## Mg3Hf2O7 (Cmc21)
r²SCAN results
remark: doubtful
hole eff. mass (directional harmonic avg.): 1.087 m₀